When In1 Mg1 Pt1 (100) [I4mm] (film thickness 8.7 Å) is calculated with DFT-LDA (remark: doubtful: it includes the strain energy of another functional's geometry), the surface energy σ is 1.37 J m⁻².
We ran DFT-LDA on the (100) surface of Ba2LaRh [P4/nmm] (12.3 Å film) (remark: doubtful: it includes the strain energy of another functional's geometry) and found that its surface energy σ is 0.62 J m⁻².